First-principles data

At the r2SCAN+D4 level, As5Te7I in Cm shows a volume of 30.8 Å³/atom.
According to r2SCAN+rVV10, LiSbS2 in Pna2_1 has a volume of 20.5 Å³/atom.
According to r2SCAN+D4, TiHfCl4 in Pmmn has a volume of 20.4 Å³/atom.
At the r2SCAN+U level, Li2CoO3 in C2/m shows a volume of 8.0 Å³/atom.